Calculated properties

Compound; Space group; System; Method; Remark; Result
ZnInGaO4; R3m, #160; Mn replacing Zn, ordered approximant, q = +3 defect with 2 unpaired e⁻; DFT (PBEsol); its small supercell probably lowers the symmetry; "on-site force constant of Mn along the softest direction 23.5 eV/Å²; on-site IFC of Mn (intermediate axis) 41.5 eV/Å²; on-site force constant of Mn along the stiffest direction 41.8 eV/Å²"
amorphous In-Ga-Zn oxide (In:Ga:Zn = 3:1:1); -; "O atom (bonded to 3 In and 1 Ga; 3.02 Å from the defect) at an O vacancy holding one H (charge +1; as H on metal; the missing O was bonded to 3 In and 1 Zn; nearest metals In at 2.1 Å, In at 2.2 Å, Zn at 2.6 Å, In at 2.7 Å and Zn at 2.9 Å)"; DFT (r2SCAN); "such values missed their lab check; a learned potential made the glass; the sign means little, as η is near 1"; "¹⁷O NMR quadrupolar coupling parameter C_Q -1.09 MHz; quadrupolar asymmetry parameter η_Q 0.93"
amorphous In-Ga-Zn oxide (In:Ga:Zn = 4:2:3); -; "In atom (with a share of the trapped electrons; neighbours O at 2.15, 2.17, 2.18, 2.22 and 2.38 Å; nearest metal In at 3.16 Å; 1.99 Å from the defect) at an O vacancy holding one H (charge -1; as H on metal; the missing O was bonded to 3 In and 1 Zn; nearest metals In at 2.0 Å, In at 2.0 Å, Zn at 2.3 Å, In at 2.7 Å and Zn at 3.2 Å)"; DFT (r2SCAN); "not checked against measurements; a learned potential made the glass; it may ionize in a larger cell; metals trap two of the electrons, and in HSE06 such forms are almost never as stable as charge +1; without the cell's charged background, about 0.2 eV higher per unit of positive charge; with the core hole its sign may differ"; "In 1s binding energy shift in the initial-state approximation, relative to the In mean in the pristine film -0.26 eV; defect-induced initial-state shift in the In 1s binding energy of the same atom 0.29 eV"
amorphous In-Ga-Zn oxide (In:Ga:Zn = 1:1:4); -; O atom (neighbours Ga at 1.82 Å (which has 5 O), Zn at 1.91 Å (4 O), In at 2.10 Å (6 O)), defect-free, quenched sample 6, 1 eV broadening, energy scale calibrated to ZnO's measured peak; r2SCAN with a full core hole; "not checked against measurements; a learned potential made the glass"; "X-ray absorption cross-section σ at O K-edge peak 1 of 3 0.99 Mb; oxygen K-edge photoabsorption cross section at peak 2 of 3 0.74 Mb; absolute height of the 3rd of 3 oxygen K-edge absorption peaks 0.44 Mb"
wurtzite AlN; P63mc; W on Al's site, charge -1, spin 2, about Cs symmetry, nucleus: Al with 4 N at 1.85 to 1.90 Å, 3.17 Å from the atom with the most spin, mean of 2 alike; hybrid DFT (HSE06); sensitive to the k-mesh; "integrated spin magnetization in the atom's Voronoi volume 0.025 electrons; atomic s spin population ρ_s (PAW sphere) 0.003 electrons; integrated p spin density inside the atomic PAW sphere 0.006 electrons; d contribution to the site's PAW-sphere spin magnetisation 0.004 electrons"
SiH3Cl* dissociating into SiH2Cl* and H* on Ni/Si-terminated NiSi (111) precovered with 1.9 1-dimethylamino-2-propoxide per square nanometre; -; 1.54 nm² cell, dmap: 1-dimethylamino-2-propoxide; RPBE//rev-vdW-DF2; "the layer has a lower arrangement that the search missed; the reactant is unbound in this method, so this means little"; energy barrier for the surface reaction from the adsorbed initial state 0.17 eV
alpha-Al2O3; R-3c; C on Al's site next to Si on Al's site, charge +1, spin 1/2, about C3 symmetry; PBEsol on HSE06 geometries; -; "combined contribution of all aluminum atoms to the net spin magnetisation 0.06 electrons; combined contribution of all carbon atoms to the net spin magnetisation 0.63 electrons; combined contribution of all oxygen atoms to the net spin magnetisation 0.31 electrons; combined contribution of all silicon atoms to the net spin magnetisation 0.00 electrons"
fcc Ir Σ9 (221)[1-10] symmetrical tilt grain boundary with Mg impurity; -; Ir substitutional site, 3.7 Å off the boundary plane, 1 solute/0.89 nm²; DFT (r2SCAN); this method missed its lab check; energy of the segregated solute minus that of the solute on a substitutional site in bulk Ir -0.24 eV